[PBEsol on rescaled r2SCAN geometries] ZrN in Fm3̄m (remark: not checked against measurements): bulk ballistic conductance per area at 300 K (along [1-10]) = 1.14 ×10¹⁵ S/m²
[DFT-r2SCAN] WSi₂ in I4/mmm (remark: not checked against measurements): bulk ballistic conductance per area at 300 K (along [010]) = 0.129 ×10¹⁵ S/m²
[RPBE on rescaled r2SCAN geometries] Ag in Fm3̄m (remark: not checked against measurements): bulk ballistic conductance per area at 300 K (along [011]) = 0.867 ×10¹⁵ S/m²
[PBEsol on rescaled r2SCAN geometries] Ta in Im3̄m (remark: not checked against measurements): bulk ballistic conductance per area at 300 K (along [1-1-1]) = 1.80 ×10¹⁵ S/m²
[RPBE on rescaled r2SCAN geometries] IrSi in Pnma (remark: not checked against measurements): bulk ballistic conductance per area at 300 K (along [001]) = 0.325 ×10¹⁵ S/m²
[DFT-r2SCAN] NbSi₂ in P6₂22 (remark: not checked against measurements): bulk ballistic conductance per area at 300 K (along [11-20]) = 0.358 ×10¹⁵ S/m²
[RPBE on rescaled r2SCAN geometries] RuAl in Pm3̄m (remark: not checked against measurements): bulk ballistic conductance per area at 300 K (along [111]) = 1.35 ×10¹⁵ S/m²
[DFT-r2SCAN] Nb in Im3̄m (remark: not checked against measurements): bulk ballistic conductance per area at 300 K (along [1-1-1]) = 1.85 ×10¹⁵ S/m²
[PBEsol on rescaled r2SCAN geometries] Mo₃Si in Pm3̄n (remark: not checked against measurements): bulk ballistic conductance per area at 300 K (along [1-10]) = 0.771 ×10¹⁵ S/m²
[DFT-r2SCAN] Mo in Im3̄m (remark: not checked against measurements): bulk ballistic conductance per area at 300 K (along [110]) = 1.15 ×10¹⁵ S/m²
[PBEsol + non-self-consistent spin-orbit coupling on rescaled r2SCAN geometries] IrAl in Pm3̄m (remark: not checked against measurements): bulk ballistic conductance per area at 300 K (along [10-1]) = 0.307 ×10¹⁵ S/m²
[RPBE on rescaled r2SCAN geometries] NiSi₂ in Fm3̄m (remark: not checked against measurements): bulk ballistic conductance per area at 300 K (along [110]) = 0.595 ×10¹⁵ S/m²